Simulation summary

- Cu3WO6 [Pa-3]: r2SCAN+U shear modulus 60 GPa, Young's modulus 157 GPa
- CaMgMo2N4 [P2_1/m, #11]: DFT-r2SCAN shear modulus 127 GPa, Young's modulus 319 GPa
- Ba2Ge [Fm-3m]: DFT-r2SCAN shear modulus 12 GPa, Young's modulus 30 GPa
- PrH3 [Pnma]: DFT-r2SCAN shear modulus 37.6 GPa, Young's modulus 96.4 GPa
- Cu3BeTe4 [I-42m, #121]: r2SCAN+rVV10 shear modulus 14 GPa, Young's modulus 38 GPa
- IrOs2O6 [P4_2/mnm, #136]: DFT-PBEsol shear modulus 100 GPa, Young's modulus 270 GPa
- CuB2O4 [C2/c, #15]: r2SCAN+U shear modulus 97 GPa, Young's modulus 252 GPa
- Ca38Mn7Bi15N15 [P4/mmm, #123]: r2SCAN+rVV10 shear modulus 51.9 GPa, Young's modulus 122 GPa
- Ba3Sn4Ge2 [P-3m1, #164]: DFT-r2SCAN shear modulus 24 GPa, Young's modulus 59 GPa
- NbWO4 [P2_1, #4]: DFT-r2SCAN shear modulus 117 GPa, Young's modulus 307 GPa
- LiCa2CuSeS2 [R-3m, #166]: DFT-r2SCAN shear modulus 27 GPa, Young's modulus 71 GPa
- quartz-type BPO4 [P3121]: DFT-r2SCAN shear modulus 89 GPa, Young's modulus 204 GPa
- In2UO6 [P321, #150]: r2SCAN+rVV10 shear modulus 47 GPa, Young's modulus 128 GPa
- GdFe5Al4 [Pmmm, #47]: DFT-r2SCAN shear modulus 40 GPa, Young's modulus 106 GPa
- Mn4Ni3Cu8Au [P4mm, #99]: DFT-r2SCAN shear modulus 67 GPa, Young's modulus 175 GPa
- Ti2NbTc [Fm-3m, #225]: DFT-r2SCAN shear modulus 19 GPa, Young's modulus 54 GPa
- BeMnFeO4 [Pnma]: r2SCAN+U shear modulus 93 GPa, Young's modulus 240 GPa
- Ti4Mn4Al [Pmma, #51]: DFT-PBEsol shear modulus 70 GPa, Young's modulus 185 GPa
- CsInO2 [I-42d, #122]: r2SCAN+rVV10 shear modulus 18 GPa, Young's modulus 49 GPa
- Mn4Ni2PdCu9 [P4/mmm, #123]: DFT-r2SCAN shear modulus 55 GPa, Young's modulus 147 GPa
- Li3Ni2Fe3O8 [P4_332, #212]: r2SCAN+U shear modulus 93 GPa, Young's modulus 233 GPa
- KZnC13NF4 [P1, #1], no spin: r2SCAN+rVV10 shear modulus 55.8 GPa, Young's modulus 137 GPa
- Bi2Fe2O7 [Ima2, #46]: DFT-r2SCAN shear modulus 60 GPa, Young's modulus 153 GPa
- KPdSb2 [R3m, #160]: r2SCAN+rVV10 shear modulus 9 GPa, Young's modulus 25 GPa